Crystal, Symmetry, Theory, net magnetization [μB/atom]
Y11AgTa4O28, P2, r2SCANh, 0.00